DFT results

r2SCAN run on Ru (Fm3̄m), under (111)[11̄0] shear, all other stress components relaxed (remark: past the first instability in r2SCAN) finished: shear component of the Cauchy stress at an imposed shear strain of 10.5% = 16.5 GPa, shear component of the Cauchy stress at an imposed shear strain of 14% = 21.3 GPa, shear component of the Cauchy stress at an imposed shear strain of 17.5% = 24.8 GPa, shear component of the Cauchy stress at an imposed shear strain of 21% = 26.6 GPa, shear component of the Cauchy stress at an imposed shear strain of 24.5% = 25.8 GPa